{"formula": "PbSi3Ge4", "sg": "Pm", "xc": "DFT-LDA", "calculated band gap [eV]": 0.00}
{"formula": "orthorhombic RbKNa₂SeS", "sg": "Imm2", "xc": "optB88-vdW", "calculated band gap [eV]": 2.15}
{"formula": "rhombohedral MgCdZn₃S₅", "sg": "R3m", "xc": "HSE06 hybrid DFT", "calculated band gap [eV]": 2.88}
{"formula": "H4NF", "sg": "P-43m", "case": "+1.5% shear strain between [110] and [001]", "xc": "HSE06 hybrid DFT", "calculated band gap [eV]": 8.58}